Computed values

Compound; Symmetry; Case; Theory; Result
(001) orthorhombic BaGeO3 surface; -; 6.4-Å-thick slab; LAK; valence band maximum below the vacuum level 5.5 eV
(100) ordered Zr0.5Ti0.5Si surface; Pmn21; 7.4-Å-thick slab; PBEsol; work function φ 3.8 eV